Calculated properties

Within HSE06, a sheet of Mo2SeTe3 in Cm (1 layer) (remark: doubtful: it includes the strain energy of another functional's geometry) is found to have a formation energy of -0.42 eV per atom. Within PBEsol, Pt2Pd2SiGe in Imma, no. 74 is found to have a formation energy of -0.58 eV per atom.